Calculated properties

Zr2Co (I4/mcm) by MS-B86bl → density of states within about 0.2 eV of the Fermi level 1.113 states/eV per atom
YLuV2O8 (I-4m2) by r2SCAN+D3(BJ)-ATM → calculated smallest direct gap 3.337 eV